Relaxed structures from a DFT study of interstitial C near the interface of amorphous HfO2 on amorphous In3GaZn2O8

They can include metastable forms and reference structures, such as a clean host or a free molecule. Learned potentials proposed many of the starting structures, and made any amorphous part.

A periodic cell (CGa10Hf40In30O160Zn20, charge +3, net moment 1 μB), relaxed in r2SCAN:
261
Lattice="11 0 0 0 11 0 0 0 26.6804" pbc="T T T"
C 5.868 5.677 0.243
In 1.63 9.33 0.245
Zn 6.971 2.978 0.347
O 4.968 0.042 0.545
O 4.534 5.463 0.533
Ga 0.79 4.112 0.715
O 3.326 8.166 0.68
In 9.658 1.767 0.9
O 10.512 5.459 0.926
O 6.732 4.921 0.959
O 0.248 7.888 1.187
Zn 4.748 1.816 1.269
O 7.483 9.697 1.448
O 8.68 7.266 1.473
Zn 6.843 7.71 1.5
In 9.611 9.401 1.754
O 0.551 2.679 1.939
O 1.9 5.105 1.949
In 4.696 9.523 1.903
O 0.661 10.271 1.9
In 1.751 0.996 2.235
In 8.715 5.3 2.175
In 3.539 6.524 2.163
O 6.453 2.334 2.285
Zn 7.188 0.396 2.381
O 9.023 3.258 2.429
Ga 0.584 6.457 2.385
O 9.213 0.446 2.491
O 3.463 2.148 2.637
O 5.276 7.643 2.736
Zn 5.982 4.086 2.949
O 3.054 10.382 2.98
O 1.954 7.307 3.329
Zn 2.915 3.851 3.355
O 4.463 5.061 3.519
O 5.724 10.653 3.515
O 10.274 5.929 3.636
In 1.448 9.23 3.727
In 10.903 3.415 3.895
O 7.382 5.253 3.87
O 10.22 9.114 3.863
Zn 4.185 0.731 3.979
Zn 7.945 2.463 3.962
O 0.673 1.271 4.242
In 9.902 0.139 4.544
In 5.652 6.611 4.657
O 7.31 8.012 4.73
O 1.689 4.023 4.8
In 9.304 7.427 4.76
O 7.926 0.655 4.882
O 9.376 3.36 5.238
In 6.629 9.87 5.303
O 3.47 1.367 5.57
O 6.802 3.05 5.596
Ga 7.879 4.604 5.7
O 3.759 6.949 5.65
O 1.81 9.358 5.76
In 2.549 5.295 6.236
In 1.507 1.148 6.258
O 6.338 5.598 6.326
O 4.715 9.712 6.296
O 10.625 0.075 6.518
Ga 3.303 8.5 6.529
O 9.867 8.072 6.604
In 7.553 1.441 6.907
Zn 5.389 3.517 6.898
Ga 4.228 0.387 6.981
O 9.006 5.383 6.995
Zn 0.342 9.219 7.047
O 7.428 10.345 7.17
O 5.528 1.549 7.474
O 3.806 4.32 7.51
O 0.952 5.533 7.474
In 10.536 3.984 7.709
O 2.675 0.278 7.925
O 0.817 2.287 7.91
Ga 9.138 7.016 7.893
O 9.028 2.376 7.989
Zn 6.271 6.075 8.163
O 2.762 8.109 8.24
In 10.228 0.597 8.56
O 7.533 7.495 8.701
O 6.325 4.111 8.753
O 0.453 9.807 8.897
Zn 1.435 6.725 8.996
In 7.002 9.628 9.065
O 10.375 6.999 9.263
Zn 2.092 1.94 9.372
Zn 5.41 1.29 9.486
In 4.294 4.465 9.588
In 2.591 9.782 9.559
O 4.962 10.36 9.566
O 7.293 1.244 9.686
O 9.004 10.036 9.714
In 7.958 3.348 9.778
O 9.96 4.259 9.759
O 5.25 6.435 9.836
O 3.968 2.442 9.874
O 2.629 5.666 10.235
Ga 10.47 8.803 10.26
O 10.391 1.222 10.507
O 1.294 8.035 10.701
O 2.298 0.463 10.759
Ga 9.771 5.916 10.784
In 6.989 7.052 11.02
O 6.627 9.076 11.137
O 1.629 2.974 11.171
O 7.981 5.253 11.179
In 3.755 7.186 11.153
In 8.492 0.561 11.252
O 9.149 7.668 11.327
In 10.585 3.038 11.6
O 3.523 9.158 11.594
Ga 5.143 10.111 11.568
Zn 0.73 0.392 11.83
O 8.484 2.689 11.787
In 3.56 1.915 11.933
O 4.062 4.087 12.067
In 2.023 4.795 12.101
O 10.781 9.705 12.081
O 5.44 0.877 12.203
O 10.853 5.228 12.161
O 5.401 6.775 12.568
In 1.35 8.377 12.791
Zn 8.07 4.221 12.919
O 8.038 10.675 13.026
In 9.127 8.792 13.114
O 10.854 1.524 13.164
O 2.602 6.614 13.177
Ga 4.995 5.097 13.256
O 2.666 1.016 13.611
O 5.217 9.845 13.677
O 6.412 4.104 13.798
O 10.725 7.512 13.866
O 1.258 3.955 13.957
Zn 5.882 8.043 14.047
O 7.734 7.696 14.098
Hf 6.393 0.395 14.221
O 9.221 4.607 14.418
Hf 10.995 5.605 14.378
Zn 3.41 10.372 14.374
Zn 9.832 0.748 14.691
Hf 1.234 2.058 14.695
O 2.253 8.783 14.703
O 4.346 5.301 15
O 5.249 1.93 15.098
Hf 3.187 6.994 15.336
O 8.138 0.403 15.388
O 0.555 10.995 15.404
Zn 8.306 6.718 15.595
O 10.477 2.446 15.678
O 4.92 8.001 15.742
Hf 5.867 3.906 15.765
O 1.524 5.943 15.83
O 2.525 2.388 16.243
O 5.9 10.742 16.198
O 10.033 5.954 16.266
O 7.533 2.795 16.36
Hf 9.284 3.87 16.426
O 6.994 5.438 16.42
O 3.195 10.683 16.363
Hf 1.385 9.747 16.662
Hf 4.394 1.214 16.827
O 7.683 7.93 17.101
Hf 7.875 0.909 17.303
O 2.556 7.811 17.323
Hf 5.887 8.952 17.293
O 4.725 3.455 17.386
O 10.864 8.272 17.352
O 0.203 4.131 17.603
Hf 0.663 6.389 17.646
O 9.593 10.668 17.663
Hf 2.074 3.305 17.935
O 8.684 4.641 18.229
O 6.004 1.289 18.284
O 9.285 2.058 18.272
Hf 9.125 8.801 18.345
Hf 7.121 6.001 18.396
O 5.333 7.31 18.424
O 7.323 10.068 18.534
O 1.425 10.609 18.513
O 3.431 1.866 18.687
O 2.255 5.199 18.748
O 4.656 9.804 18.782
O 0.933 2.097 19.078
Hf 3.548 8.082 19.197
Hf 10.559 0.519 19.27
Hf 5.269 2.982 19.405
Hf 10.119 3.657 19.42
O 6.145 4.759 19.532
O 10.729 5.872 19.534
O 8.378 7.184 19.528
O 1.515 7.713 19.797
O 10.184 9.393 19.957
Hf 2.64 0.565 20.072
Hf 6.272 10.984 20.158
O 6.858 2.231 20.464
Hf 1.571 5.761 20.648
O 9.933 1.933 20.708
O 8.779 4.479 20.738
O 3.76 6.72 20.685
O 4.599 1.06 20.764
O 2.996 9.609 20.807
O 0.778 0.111 21.015
O 0.569 3.985 21.024
O 4.317 3.716 21.103
O 7.991 10.847 21.112
Hf 9.357 6.339 21.164
Hf 0.771 9.029 21.257
O 2.351 1.931 21.628
O 5.853 9.558 21.697
Hf 7.494 3.453 21.886
O 0.179 6.925 21.953
Hf 0.399 2.127 22.056
Hf 4.482 5.509 22.129
O 8.032 7.559 22.144
O 6.455 5.144 22.529
O 2.384 5.607 22.536
Hf 7.976 9.526 22.549
Hf 4.133 2.188 22.596
Hf 4.057 9.225 22.641
O 10.118 9.336 22.745
O 2.059 8.511 22.883
O 6.185 2.274 23.127
O 8.936 5.384 23.058
O 4 0.138 23.174
O 8.851 2.639 23.188
O 4.895 7.269 23.432
O 4.185 4.096 23.605
O 0.601 0.637 23.701
O 0.387 3.221 23.801
Hf 7.329 6.556 23.844
Hf 1.438 6.802 23.824
O 8.541 10.861 24.183
O 7.224 8.58 24.344
Hf 7.531 1.662 24.5
Hf 9.679 4.217 24.538
O 3.179 2.033 24.562
Hf 10.459 10.181 24.561
O 3.815 9.283 24.838
O 6.101 0.173 24.884
O 0.025 5.856 24.929
O 2.908 6.205 25.165
O 0.583 8.468 25.227
Hf 4.102 0.286 25.279
Hf 1.096 1.874 25.267
O 7.994 3.427 25.426
O 8.526 6.201 25.424
Hf 3.815 4.096 25.511
O 5.904 5.784 25.541
Hf 4.434 7.515 25.521
Hf 7.263 9.899 26.016
O 10.753 0.532 26.139
O 10.577 3.135 26.202
O 9.271 9.14 26.167
O 5.118 2.792 26.299
O 2.119 3.48 26.31
Hf 10.059 7.123 26.279
O 2.329 0.325 26.429
O 7.85 1.061 26.595
O 5.873 8.479 26.622

A periodic cell (CGa10Hf40In30O160Zn20, charge +3, net moment 1 μB), relaxed in r2SCAN:
261
Lattice="11 0 0 0 11 0 0 0 26.6804" pbc="T T T"
O 5.884 8.395 0.038
In 1.631 9.269 0.252
O 5.001 0.15 0.521
Ga 0.886 4.165 0.737
O 3.358 8.201 0.722
In 9.44 1.87 0.768
O 4.765 5.661 0.813
O 10.564 5.474 0.935
Zn 5.235 2.029 1.149
O 0.178 7.921 1.166
O 6.79 4.823 1.298
C 5.909 5.699 1.322
O 8.642 7.173 1.476
O 7.494 9.646 1.523
Zn 6.85 7.746 1.712
In 9.649 9.502 1.721
In 1.938 1.046 1.946
O 2.013 5.292 1.888
In 4.696 9.61 1.875
O 0.687 10.336 1.854
O 0.882 2.828 2.054
In 8.828 5.26 2.321
O 9.233 3.249 2.436
Ga 0.606 6.535 2.39
In 3.515 6.704 2.381
Zn 7.2 0.359 2.478
O 9.211 0.518 2.455
O 3.692 2.226 2.48
O 6.52 2.261 2.625
O 5.229 7.786 2.903
O 3.054 10.483 2.928
Zn 2.876 3.866 3.153
O 1.882 7.478 3.375
O 5.69 10.648 3.538
O 4.55 5.048 3.631
O 10.405 5.945 3.662
In 1.407 9.423 3.731
Zn 5.631 3.502 3.781
O 10.171 9.132 3.829
Zn 4.192 0.831 3.903
Zn 8.099 2.451 3.893
In 0.001 3.334 3.949
O 7.73 5.6 4.119
O 0.672 1.214 4.271
In 9.877 0.137 4.54
O 1.789 4.066 4.72
In 5.714 6.628 4.741
In 9.214 7.39 4.683
O 7.264 8.107 4.797
O 7.916 0.678 4.898
O 9.383 3.333 5.238
In 6.571 9.923 5.338
O 3.471 1.38 5.539
O 6.726 3.147 5.452
O 3.752 6.985 5.634
Ga 7.953 4.628 5.743
O 1.796 9.475 5.777
In 2.58 5.286 6.21
In 1.504 1.029 6.258
O 4.695 9.741 6.346
O 6.337 5.56 6.402
O 10.559 0.036 6.533
O 9.873 7.964 6.545
Ga 3.277 8.534 6.513
In 7.574 1.454 6.886
Ga 4.243 0.445 6.961
Zn 5.438 3.597 6.977
Zn 0.272 9.18 7.024
O 8.982 5.284 7.155
O 7.413 10.377 7.194
O 5.56 1.609 7.443
O 3.805 4.346 7.543
O 0.982 5.504 7.469
In 10.584 3.961 7.763
O 2.712 0.306 7.941
O 0.81 2.233 7.9
Ga 9.149 6.985 7.894
O 9.016 2.385 7.991
Zn 6.28 6.092 8.219
O 2.745 8.114 8.222
In 10.219 0.585 8.565
O 7.554 7.503 8.714
O 6.319 4.117 8.81
O 0.451 9.791 8.874
Zn 1.446 6.718 8.979
In 7.008 9.626 9.074
O 10.391 6.991 9.266
Zn 2.104 1.924 9.356
Zn 5.421 1.3 9.474
In 4.281 4.47 9.621
In 2.591 9.778 9.55
O 4.974 10.373 9.577
O 7.297 1.253 9.703
O 9.009 10.033 9.725
In 7.973 3.349 9.79
O 9.988 4.241 9.8
O 3.972 2.437 9.875
O 5.25 6.447 9.867
O 2.621 5.677 10.252
Ga 10.477 8.798 10.257
O 10.39 1.222 10.507
O 1.301 8.045 10.707
O 2.293 0.455 10.755
Ga 9.783 5.915 10.793
In 6.996 7.054 11.047
O 6.632 9.077 11.149
O 1.636 2.97 11.175
O 7.992 5.255 11.184
In 3.748 7.194 11.171
In 8.495 0.561 11.26
O 9.159 7.666 11.33
In 10.591 3.033 11.614
O 3.526 9.167 11.598
Ga 5.145 10.117 11.564
Zn 0.728 0.387 11.827
O 8.489 2.688 11.802
In 3.552 1.907 11.93
O 4.06 4.087 12.065
In 2.019 4.791 12.112
O 10.777 9.705 12.086
O 5.435 0.878 12.217
O 10.857 5.236 12.179
O 5.394 6.773 12.582
In 1.337 8.377 12.798
Zn 8.068 4.219 12.922
O 8.037 10.675 13.032
In 9.124 8.794 13.114
O 10.849 1.514 13.166
O 2.593 6.612 13.191
Ga 4.993 5.092 13.26
O 2.656 1.013 13.613
O 5.21 9.842 13.683
O 6.408 4.093 13.798
O 10.716 7.513 13.882
O 1.247 3.947 13.965
O 7.727 7.684 14.082
Zn 5.876 8.044 14.052
Hf 6.382 0.393 14.219
O 9.212 4.611 14.426
Hf 10.989 5.603 14.384
Zn 3.401 10.367 14.372
Zn 9.814 0.743 14.684
Hf 1.22 2.049 14.7
O 2.243 8.779 14.708
O 4.339 5.291 15.003
O 5.236 1.925 15.097
Hf 3.176 6.982 15.333
O 8.125 0.39 15.39
O 0.538 10.989 15.4
Zn 8.3 6.709 15.579
O 10.455 2.438 15.681
O 4.907 7.99 15.74
Hf 5.859 3.892 15.763
O 1.513 5.934 15.839
O 5.885 10.739 16.199
O 2.505 2.379 16.25
O 10.021 5.947 16.278
O 7.523 2.782 16.367
Hf 9.27 3.868 16.432
O 7.003 5.419 16.411
O 3.177 10.679 16.363
Hf 1.367 9.741 16.657
Hf 4.38 1.207 16.826
O 7.67 7.92 17.088
Hf 7.864 0.896 17.302
O 2.545 7.806 17.32
O 10.855 8.262 17.349
Hf 5.873 8.945 17.287
O 4.712 3.437 17.377
O 0.176 4.11 17.611
Hf 0.645 6.373 17.653
O 9.586 10.659 17.658
Hf 2.048 3.289 17.944
O 8.67 4.622 18.246
O 5.996 1.278 18.287
O 9.261 2.036 18.305
Hf 9.113 8.79 18.332
Hf 7.115 5.995 18.382
O 5.325 7.304 18.423
O 7.311 10.054 18.52
O 1.405 10.601 18.512
O 3.416 1.853 18.685
O 2.218 5.183 18.739
O 4.641 9.793 18.775
O 0.911 2.084 19.099
Hf 3.522 8.066 19.175
Hf 10.532 0.504 19.282
Hf 5.261 2.977 19.393
Hf 10.101 3.642 19.438
O 6.133 4.746 19.496
O 10.709 5.851 19.548
O 8.379 7.17 19.513
O 1.482 7.699 19.788
O 10.164 9.39 19.949
Hf 2.627 0.544 20.059
Hf 6.261 10.969 20.143
O 6.831 2.202 20.495
O 3.701 6.641 20.611
O 9.916 1.921 20.744
Hf 1.554 5.756 20.656
O 4.585 1.027 20.758
O 8.771 4.458 20.774
O 2.976 9.579 20.783
O 0.767 0.1 21.02
O 0.567 3.97 21.042
O 4.3 3.693 21.066
O 7.994 10.818 21.082
Hf 9.341 6.329 21.163
Hf 0.737 9.016 21.252
O 2.353 1.91 21.625
O 5.842 9.575 21.696
Hf 7.49 3.404 21.911
O 0.156 6.926 21.964
Hf 0.415 2.103 22.053
Hf 4.462 5.51 22.086
O 8.009 7.565 22.111
O 6.447 5.135 22.444
Hf 7.936 9.53 22.542
Hf 4.143 2.154 22.578
O 2.366 5.658 22.554
Hf 4.022 9.224 22.615
O 10.097 9.339 22.744
O 2.012 8.543 22.888
O 8.933 5.392 23.1
O 3.969 0.134 23.175
O 6.181 2.298 23.212
O 8.821 2.647 23.268
O 4.785 7.336 23.29
O 4.086 4.063 23.502
O 0.627 0.637 23.717
O 0.427 3.216 23.807
Hf 7.288 6.534 23.785
Hf 1.436 6.846 23.853
O 8.518 10.848 24.151
O 7.159 8.525 24.353
Hf 9.756 4.184 24.523
Hf 7.508 1.601 24.609
O 3.26 2.029 24.617
Hf 10.449 10.192 24.555
O 6.079 0.102 24.848
O 3.815 9.252 24.839
O 10.972 5.902 24.919
O 5.717 5.775 25.109
O 2.927 6.216 25.237
O 0.57 8.491 25.231
Hf 4.1 0.231 25.275
Hf 1.125 1.88 25.292
Hf 3.843 4.157 25.406
O 8.398 6.03 25.502
Hf 4.527 7.476 25.476
O 8.242 3.263 25.642
Zn 6.832 4.438 25.954
O 10.698 0.585 26.114
Hf 7.242 9.845 26.055
O 5.331 3.101 26.218
O 9.23 9.097 26.157
O 10.7 3.155 26.254
O 2.2 3.508 26.311
Hf 9.962 7.079 26.322
O 2.314 0.334 26.459
O 7.82 0.836 26.569

A periodic cell (CGa10Hf40In30O160Zn20, charge +3, net moment 1 μB), relaxed in r2SCAN:
261
Lattice="11 0 0 0 11 0 0 0 26.6804" pbc="T T T"
O 5.861 8.427 0.051
In 1.618 9.263 0.238
O 4.993 0.176 0.53
Ga 0.86 4.165 0.748
O 3.334 8.197 0.732
In 9.463 1.888 0.776
O 4.688 5.678 0.769
O 10.536 5.476 0.963
Zn 5.223 2.063 1.168
O 6.719 4.841 1.238
O 0.139 7.932 1.172
C 5.835 5.71 1.274
O 8.592 7.149 1.441
O 7.517 9.655 1.521
Zn 6.831 7.769 1.73
In 9.663 9.544 1.712
O 0.7 10.339 1.84
In 1.953 1.044 1.899
O 1.95 5.265 1.944
In 4.684 9.615 1.863
O 0.778 2.753 1.985
In 8.751 5.264 2.322
O 3.649 2.23 2.441
O 9.2 3.264 2.424
Ga 0.542 6.535 2.4
In 3.465 6.701 2.392
Zn 7.199 0.375 2.458
O 9.215 0.545 2.469
O 6.484 2.268 2.668
O 5.197 7.789 2.907
O 3.072 10.503 2.924
Zn 2.928 3.852 3.206
O 1.822 7.476 3.385
O 5.71 10.632 3.529
O 4.493 5.07 3.611
Zn 5.893 3.76 3.74
O 10.275 6.012 3.676
In 1.439 9.452 3.726
O 10.213 9.195 3.834
Zn 4.247 0.89 3.863
Zn 8.104 2.422 3.897
In 10.998 3.287 3.908
O 7.414 5.257 3.982
O 0.698 1.21 4.273
In 9.896 0.171 4.564
O 1.761 4.042 4.72
In 5.683 6.626 4.724
O 7.332 8.037 4.701
In 9.331 7.514 4.755
O 7.923 0.654 4.905
O 9.391 3.332 5.209
In 6.605 9.869 5.301
O 3.501 1.356 5.522
O 6.747 3.11 5.57
O 3.733 6.964 5.626
Ga 7.933 4.614 5.741
O 1.82 9.463 5.773
In 2.573 5.265 6.205
In 1.535 1.068 6.257
O 4.726 9.69 6.327
O 6.375 5.627 6.389
O 10.6 0.055 6.546
Ga 3.284 8.514 6.51
O 9.891 8.053 6.627
Ga 4.256 0.395 6.933
In 7.562 1.428 6.898
Zn 5.415 3.534 6.988
O 9.031 5.334 7.066
Zn 0.349 9.217 7.066
O 7.416 10.334 7.171
O 5.549 1.554 7.47
O 3.818 4.35 7.537
O 0.984 5.506 7.466
In 10.579 3.966 7.746
O 2.726 0.293 7.925
O 0.83 2.253 7.902
Ga 9.152 6.993 7.91
O 9.02 2.384 7.98
Zn 6.263 6.092 8.212
O 2.735 8.117 8.219
In 10.232 0.595 8.566
O 7.556 7.49 8.726
O 6.322 4.115 8.797
O 0.475 9.814 8.913
Zn 1.45 6.713 8.981
In 7.015 9.619 9.07
O 10.4 6.988 9.272
Zn 2.111 1.93 9.361
Zn 5.412 1.276 9.483
In 4.288 4.468 9.624
In 2.615 9.784 9.556
O 4.972 10.349 9.583
O 7.298 1.237 9.687
O 9.017 10.031 9.715
In 7.968 3.34 9.783
O 9.974 4.247 9.781
O 3.979 2.438 9.878
O 5.246 6.448 9.865
O 2.622 5.668 10.248
Ga 10.488 8.8 10.264
O 10.39 1.225 10.508
O 1.311 8.033 10.715
O 2.304 0.462 10.756
Ga 9.779 5.915 10.792
In 6.994 7.054 11.048
O 1.633 2.97 11.174
O 7.989 5.255 11.184
In 3.738 7.193 11.171
O 6.646 9.08 11.152
In 8.495 0.555 11.253
O 9.163 7.667 11.328
In 10.587 3.035 11.609
O 3.529 9.166 11.605
Ga 5.153 10.108 11.574
Zn 0.733 0.391 11.823
O 8.483 2.684 11.792
In 3.558 1.908 11.934
O 4.06 4.087 12.066
In 2.018 4.789 12.111
O 10.782 9.707 12.084
O 5.442 0.877 12.211
O 10.854 5.229 12.173
O 5.39 6.776 12.579
In 1.339 8.377 12.801
Zn 8.065 4.216 12.918
O 8.045 10.68 13.033
In 9.124 8.794 13.112
O 10.848 1.516 13.161
O 2.592 6.609 13.19
Ga 4.992 5.096 13.259
O 2.657 1.013 13.613
O 5.215 9.844 13.683
O 6.406 4.095 13.795
O 10.714 7.512 13.877
O 1.246 3.948 13.964
O 7.726 7.681 14.075
Zn 5.875 8.043 14.053
Hf 6.383 0.398 14.22
O 9.212 4.606 14.42
Hf 10.986 5.602 14.381
Zn 3.403 10.367 14.373
Zn 9.811 0.742 14.678
Hf 1.217 2.048 14.698
O 2.243 8.78 14.707
O 4.338 5.294 15.002
O 5.232 1.929 15.092
Hf 3.174 6.984 15.334
O 8.123 0.394 15.389
O 0.536 10.988 15.394
Zn 8.297 6.714 15.578
O 10.454 2.438 15.677
O 4.904 7.995 15.739
Hf 5.856 3.896 15.761
O 1.51 5.936 15.837
O 2.501 2.382 16.248
O 5.881 10.744 16.197
O 10.016 5.95 16.27
O 7.519 2.786 16.362
Hf 9.267 3.868 16.427
O 6.996 5.426 16.405
O 3.175 10.682 16.362
Hf 1.363 9.744 16.657
Hf 4.375 1.213 16.824
O 7.665 7.928 17.082
Hf 7.86 0.901 17.301
O 2.541 7.811 17.319
O 10.85 8.267 17.345
Hf 5.869 8.951 17.287
O 4.707 3.441 17.373
O 0.171 4.115 17.606
Hf 0.639 6.377 17.649
O 9.582 10.666 17.654
Hf 2.043 3.295 17.94
O 8.666 4.63 18.237
O 5.991 1.284 18.285
O 9.257 2.044 18.297
Hf 9.107 8.797 18.329
Hf 7.109 6.001 18.376
O 5.319 7.311 18.421
O 7.307 10.06 18.518
O 1.401 10.607 18.508
O 3.411 1.86 18.683
O 2.211 5.189 18.735
O 4.639 9.8 18.777
O 0.908 2.09 19.096
Hf 3.516 8.073 19.175
Hf 10.528 0.511 19.277
Hf 5.254 2.983 19.392
Hf 10.094 3.65 19.433
O 6.127 4.75 19.487
O 10.701 5.86 19.541
O 8.369 7.178 19.508
O 1.478 7.708 19.787
O 10.158 9.398 19.945
Hf 2.621 0.553 20.058
Hf 6.253 10.976 20.142
O 6.825 2.21 20.495
O 3.693 6.644 20.606
O 9.91 1.929 20.734
Hf 1.546 5.765 20.653
O 4.578 1.037 20.758
O 8.76 4.466 20.764
O 2.97 9.589 20.784
O 0.76 0.108 21.016
O 0.558 3.979 21.034
O 4.296 3.704 21.067
O 7.986 10.825 21.08
Hf 9.332 6.338 21.157
Hf 0.731 9.025 21.25
O 2.347 1.919 21.623
O 5.834 9.587 21.698
Hf 7.483 3.415 21.909
Hf 0.407 2.112 22.047
O 0.146 6.936 21.958
Hf 4.449 5.522 22.09
O 8.002 7.579 22.106
O 6.436 5.146 22.439
Hf 7.928 9.541 22.541
Hf 4.135 2.169 22.579
O 2.353 5.669 22.552
Hf 4.012 9.239 22.618
O 10.091 9.349 22.741
O 2.002 8.555 22.888
O 8.923 5.401 23.084
O 3.966 0.15 23.18
O 6.176 2.311 23.215
O 8.82 2.651 23.257
O 4.772 7.351 23.286
O 4.075 4.076 23.504
O 0.614 0.652 23.709
O 0.425 3.232 23.794
Hf 7.278 6.546 23.776
Hf 1.418 6.858 23.852
O 8.514 10.854 24.15
O 7.148 8.534 24.356
Hf 9.746 4.195 24.512
Hf 7.509 1.608 24.607
O 3.243 2.045 24.616
Hf 10.445 10.201 24.551
O 3.809 9.268 24.845
O 6.078 0.115 24.855
O 10.957 5.913 24.926
O 5.706 5.796 25.1
O 2.91 6.235 25.229
O 0.563 8.501 25.225
Hf 4.097 0.25 25.278
Hf 1.113 1.897 25.281
Hf 3.819 4.169 25.41
O 8.385 6.03 25.482
Hf 4.516 7.487 25.477
O 8.224 3.277 25.623
Zn 6.804 4.436 25.915
O 10.696 0.596 26.109
O 9.226 9.103 26.149
Hf 7.242 9.856 26.056
O 5.304 3.108 26.216
O 10.68 3.18 26.224
O 2.181 3.521 26.32
Hf 9.928 7.079 26.329
O 2.306 0.333 26.439
O 7.832 0.848 26.572
